Calculated properties

compound  space group  case  method  remark  result  measured
Ni2Co3Pd  P-6m2  -1.5% biaxial strain in the (11-20) plane  LDA+SOC  -  DOS near EF (about ±0.2 eV) 1.124 states/eV per atom; maximum local spin moment 1.705 μ_B; maximum absolute local orbital moment 0.078 μ_B  -
Zn3Cd2Se4Te  R3m, #160  -  r2SCAN  -  ρ 5.479 g/cc; mean nearest-neighbour (NN) spacing 2.521 Å; unit cell dimension a 4.178 Å; c 51.98 Å; mean Cd-site bond distance (CN = 4) 2.692 Å  -
In2K3Br5  I4/mmm, #139  -  PBEsol  -  K0 18 GPa  -
Zn3MgSeTe3  R3m, #160  -  PBEsol  -  θD from elastic constants 222.8 K  -
Sc6CoNi3Zn2  I4mm  -  PBEsol  -  DOS near EF (about ±0.4 eV) 0.695 states/eV per atom; maximum zone-centre phonon frequency ω_max of the modelled cell 277.5 1/cm; mixing enthalpy with respect to P4/mmm Sc3Co2Zn and P4/mmm Sc3Ni2Zn -0.204 meV atom⁻¹  -
RbLi2PSeS3  Cm, #8  -  r2SCAN  -  static relative permittivity 7.3  -
HgBiOS  C2  -  B1WC  -  calculated band-gap energy 2.49 eV  -
rhombohedral BaTiO3  R3m  -1.6% biaxial strain in the (11-20) plane  PBEsol  -  minimum optical phonon frequency ω_min at the Γ point (imaginary modes negative) 63.11 1/cm; average high-frequency dielectric constant 6.284; n_avg (long-wavelength limit, mean over directions) 2.507  unstrained BaTiO3 (P4mm): electronic permittivity 5.8 (square of refractive index), refractive index 2.365 (at 546 nm)
InZnY2  P4/mmm, #123  +1.2% uniaxial strain along [001]  HISS  without LO-TO splitting  ω_max(Γ) 157 1/cm  -
ordered Pd4Sn0.5Ge0.5  C2/m, #12  -  r2SCAN  -  DOS near EF (about ±0.2 eV) 0.401 states/eV per atom  -
ordered AlAs0.5Sb0.5  P-4m2, #115  -  LDA  doubtful  static relative permittivity 12.8  -
3R-MoSSe  R3m, #160  +1.5% biaxial strain in the (0001) plane, other dimensions held  GFN1-xTB (tight binding)  doubtful: it relaxed to a cell whose proportions differ from the given one's by over 8%  E_strained − E_unstrained 4.519 meV atom⁻¹; ⟨σ∥⟩ (tension positive) 2.479 GPa  -
VTiWSi6  P2  -  PET-OMAD-S (machine-learned potential)  -  G_VRH 128.4 GPa; aggregate Young's modulus Y (VRH) 309.4 GPa; Poisson's ratio (Hill) 0.205; longitudinal wave velocity of the polycrystalline aggregate 7.393 km/s; polycrystalline shear wave velocity 4.505 km/s; θD from elastic constants 627.6 K  -
Ga3Al3P4As2  P3m1, #156  -  r2SCAN  -  ρ 3.687 g/cc; mean nearest-neighbour (NN) spacing 2.381 Å; unit cell dimension a 3.911 Å; c 19.17 Å; mean Ga-site bond distance (CN = 4) 2.396 Å  -
ScSi2NbO8  I-4m2, #119  -  PBEsol  without LO-TO splitting  ω_max(Γ) 1030 1/cm  -
ZrSn2GeO8  I-4  -  PBEsol  -  static relative permittivity 29.9  -
SnCdLi2Te4  I-42m, #121  -  r2SCANh  -  calculated band-gap energy 1.70 eV  -
Zn3Te2Se  Immm, #71  -  PBEsol  -  atomic volume 21.2 A^3/atom  -
CdRbSbF6  P312, #149  -  PBEsol  -  K0 24 GPa  -
ZnMgCs2STe2  Cm, #8  -  r2SCAN  -  atomic volume 35.5 A^3/atom  -
Au3Cr  Pm-3m, #221  -  r2SCAN  -  unit cell dimension a 4.089 Å; ρ 15.61 g/cc; mean nearest-neighbour (NN) spacing 2.892 Å  -
CsBrF2  Pnnm, #58  at 4 GPa  HSE06  -  calculated band-gap energy 5.09 eV  -
InSc2YN4  P4mm, #99  +1.5% biaxial strain in the (001) plane  GW (G₀W₀@r2SCAN)  -  calculated direct band gap 1.431 eV  -
Zn2Cs  Imma, #74  on the lattice of CsHg2  PBEsol  without LO-TO splitting  ω_max(Γ) 127 1/cm  -
PrOF  P4/nmm, #129  -  PBEsol  -  ΔEf -3.64 eV atom⁻¹  -
Ta2Sr2O7  C2/m, #12  -  PET-OMAD-S (machine-learned potential)  -  G_VRH 24.49 GPa; aggregate Young's modulus Y (VRH) 67.21 GPa; Poisson's ratio (Hill) 0.372; longitudinal wave velocity of the polycrystalline aggregate 4.649 km/s; polycrystalline shear wave velocity 2.098 km/s; θD from elastic constants 270.7 K  -
Zn2CdS3  I-4m2, #119  +1.5% biaxial strain in the (001) plane  SCAN  -  hole effective mass (harmonic mean over directions) 0.398 m0  -
Zn2Sn2Se3Te  Cm  -  evGW@r2SCAN  -  calculated band-gap energy 0.67 eV  -
HfZnMgO4  Imma, #74  -  HSE06  -  calculated direct band gap 5.068 eV  -
MoRb2Cl4Br2  I4/mmm, #139  -  r2SCAN+rVV10  -  atomic volume 28.7 A^3/atom  -
PtPb2SeS2  C2/c, #15  -  HSE06  -  DOS near EF (about ±0.4 eV) 0.247 states/eV per atom  -
AlSc2In3N6  P3m1  -  PET-OMat-S (machine-learned potential)  -  G_VRH 100.5 GPa; aggregate Young's modulus Y (VRH) 254.0 GPa; elastic tensor component C11 335.9 GPa; elastic tensor component C12 119.8 GPa; elastic tensor component C13 86.10 GPa; elastic tensor component C33 359.6 GPa  -